Within DFT-r2SCAN, tetragonal Ca5Mn2Sn2Te3 in I4/mmm is found to have a site magnetic moment (max.) of 4.14 Bohr magnetons, a spontaneous magnetization of 0.00 T and a ferromagnetic stabilization energy relative to the lowest competing magnetic order of -233 meV per magnetic atom.
orthorhombic FeNa3S5Sn in C222 was studied in DFT-r2SCAN, where its site magnetic moment (max.) equals 3.56 Bohr magnetons, its spontaneous magnetization equals 0.00 T and its ferromagnetic stabilization energy relative to the lowest competing magnetic order equals -364 meV per magnetic atom.
triclinic Fe4O17Rb13 in P-1 was studied in r2SCAN+U, where its site magnetic moment (max.) equals 2.35 Bohr magnetons, its spontaneous magnetization equals 0.19 T and its ferromagnetic stabilization energy relative to the lowest competing magnetic order equals 1 meV per magnetic atom.
tetragonal Fe2MoO6 in I4/mmm was studied in DFT-PBE, where its site magnetic moment (max.) equals 3.13 Bohr magnetons, its spontaneous magnetization equals 0.00 T and its ferromagnetic stabilization energy relative to the lowest competing magnetic order equals -587 meV per magnetic atom.
monoclinic EuH2IO2 in P21/m was studied in DFT-r2SCAN (remark: the magnetic order is undecided), where its site magnetic moment (max.) equals 6.19 Bohr magnetons, its spontaneous magnetization equals 0.79 T, its spin polarization ratio at the Fermi energy (absolute value) equals 77 % and its ferromagnetic stabilization energy relative to the lowest competing magnetic order equals 1 meV per magnetic atom.
monoclinic CuMnO5V in C2/c was studied in r2SCAN+U, where its site magnetic moment (max.) equals 3.31 Bohr magnetons and its spontaneous magnetization equals 0.00 T.
Within r2SCAN+U, Fe2TiO4 in C2/m is found to have a site magnetic moment (max.) of 3.46 Bohr magnetons, a spontaneous magnetization of 0.00 T and a ferromagnetic stabilization energy relative to the lowest competing magnetic order of -20 meV per magnetic atom. Experimentally, Fe2TiO4 (phase not stated) has an ordered moment of 4.2 μB (for Fe, 4.2 K). Experimentally, Fe2TiO4 (ulvöspinel, Fd-3m) has a saturation moment per atom of 0.029 μB (in a saturating field, approximate; weak net moment of a nominal antiferromagnet).
tetragonal Cl6MnPdRb2 in P4/mmm was studied in r2SCAN+U+rVV10, where its site magnetic moment (max.) equals 4.34 Bohr magnetons, its spontaneous magnetization equals 0.00 T and its ferromagnetic stabilization energy relative to the lowest competing magnetic order equals -60 meV per magnetic atom.
Eu2NiO4 in I4/mmm was studied in r2SCAN+rVV10 (remark: the magnetic order is undecided), where its site magnetic moment (max.) equals 6.20 Bohr magnetons, its spontaneous magnetization equals 1.92 T, its spin polarization ratio at the Fermi energy (absolute value) equals 100 % and its ferromagnetic stabilization energy relative to the lowest competing magnetic order equals 2 meV per magnetic atom.
Within DFT-PBE, tetragonal Fe2H2O7Sr3 in I4/mmm is found to have a site magnetic moment (max.) of 3.19 Bohr magnetons, a spontaneous magnetization of 0.00 T and a ferromagnetic stabilization energy relative to the lowest competing magnetic order of -280 meV per magnetic atom.
Within r2SCAN+U, cubic CrF6KMn in F-43m is found to have a site magnetic moment (max.) of 4.23 Bohr magnetons, a spontaneous magnetization of 0.72 T and a ferromagnetic stabilization energy relative to the lowest competing magnetic order of 9 meV per magnetic atom.
Within DFT-r2SCAN, tetragonal CuNi3 in P4/nmm (remark: the magnetic order is undecided) is found to have a site magnetic moment (max.) of 0.82 Bohr magnetons, a spontaneous magnetization of 0.55 T, a spin polarization ratio at the Fermi energy (absolute value) of 65 % and a ferromagnetic stabilization energy relative to the lowest competing magnetic order of 0.0 meV per magnetic atom.
orthorhombic Cl3MnNa in Pnma was studied in DFT-r2SCAN, where its site magnetic moment (max.) equals 4.41 Bohr magnetons, its spontaneous magnetization equals 0.00 T and its ferromagnetic stabilization energy relative to the lowest competing magnetic order equals -50 meV per magnetic atom.
BaTc2Sb2 in I4/mmm was studied in r2SCAN+rVV10 (remark: the magnetic order is undecided), where its site magnetic moment (max.) equals 1.16 Bohr magnetons, its spontaneous magnetization equals 0.00 T, its spin polarization ratio at the Fermi energy (absolute value) equals 0.0 % and its ferromagnetic stabilization energy relative to the lowest competing magnetic order equals -2 meV per magnetic atom.
orthorhombic BMg2NiO5 in Pbam was studied in r2SCAN+U, where its site magnetic moment (max.) equals 1.04 Bohr magnetons, its spontaneous magnetization equals 0.00 T and its ferromagnetic stabilization energy relative to the lowest competing magnetic order equals -8.2 meV per magnetic atom.
orthorhombic CoK3O4 in Pmma was studied in DFT-HSE06, where its site magnetic moment (max.) equals 2.32 Bohr magnetons and its spontaneous magnetization equals 0.14 T.
monoclinic As2O6Rh in C2/m was studied in DFT-r2SCAN, where its site magnetic moment (max.) equals 0.71 Bohr magnetons, its spontaneous magnetization equals 0.00 T and its ferromagnetic stabilization energy relative to the lowest competing magnetic order equals -8 meV per magnetic atom.
CrSbO4 in I41md was studied in r2SCAN+U, where its site magnetic moment (max.) equals 2.41 Bohr magnetons, its spontaneous magnetization equals 0.00 T and its ferromagnetic stabilization energy relative to the lowest competing magnetic order equals -8.6 meV per magnetic atom.
Li2CrMoS4 in P2/m was studied in DFT-r2SCAN, where its site magnetic moment (max.) equals 2.89 Bohr magnetons and its spontaneous magnetization equals 0.52 T.
MnFe2P in Fm-3m was studied in DFT-r2SCAN, where its site magnetic moment (max.) equals 2.87 Bohr magnetons, its spontaneous magnetization equals 0.00 T, its spin polarization ratio at the Fermi energy (absolute value) equals 0.0 % and its ferromagnetic stabilization energy relative to the lowest competing magnetic order equals -7 meV per magnetic atom.
monoclinic Fe2Na3S4 in Cm was studied in DFT-r2SCAN, where its site magnetic moment (max.) equals 3.33 Bohr magnetons, its spontaneous magnetization equals 0.00 T and its ferromagnetic stabilization energy relative to the lowest competing magnetic order equals -211 meV per magnetic atom.
VAu5Ga2 in Pmc21 was studied in DFT-r2SCAN, where its site magnetic moment (max.) equals 2.42 Bohr magnetons, its spontaneous magnetization equals 0.24 T and its spin polarization ratio at the Fermi energy (absolute value) equals 8 %.
Within DFT-r2SCAN, orthorhombic MnNa3O4 in Pmn21 (remark: the magnetic order is undecided) is found to have a site magnetic moment (max.) of 1.47 Bohr magnetons, a spontaneous magnetization of 0.20 T and a ferromagnetic stabilization energy relative to the lowest competing magnetic order of 0.0 meV per magnetic atom.
Within r2SCAN+U, orthorhombic CrLiMnO4 in Pmc21 is found to have a site magnetic moment (max.) of 2.66 Bohr magnetons, a spontaneous magnetization of 0.00 T and a ferromagnetic stabilization energy relative to the lowest competing magnetic order of -9 meV per magnetic atom.